Within r2SCAN+SOC, orthorhombic MgSiSbAs (I2_12_12_1) is found to have a mean atomic volume of 26.6 Å^3/atom. P at the Ge position (next to 4 Si) in monoclinic Sn2Si5C4Ge3 (Cm) (16.7% P) was studied in optB88-vdW, where its density of states within about 0.4 eV of the Fermi energy equals 0.181 states/eV per atom. cubic ordered NpAs0.25P0.75 (Im-3m) was studied in DFT (r2SCAN), where its mean atomic volume equals 21.4 Å^3/atom. Within HISS, Mn substituting for Ru in Ba2LaRuO6 (P-1) (1 in 4) (remark: not the ground state) is found to have a theoretical largest gap near EF of 0.917 eV, a theoretical HOMO-LUMO gap of 0.832 eV, a total spin magnetic moment of the cell of 11 Bohr magnetons and a largest atomic spin magnetic moment of 2.878 Bohr magnetons.